Calculated properties

Calculations on rhombohedral ordered Mg0.125Zn0.875NiO2 (R-3m, #166) (temperature: 300, mass of: Mg, mass: 40.1) with Boltzmann equation in r²SCAN+U, with Mg's mass set to 40.1 (remark: without scattering by spins) yield a lattice thermal conductivity along b at 300 K by the Boltzmann equation in r2SCAN+U, with one element's mass changed of 10.69 W/(m K) and a lattice thermal conductivity along c at 300 K by the Boltzmann equation in r2SCAN+U, with one element's mass changed of 11.40 W/(m K).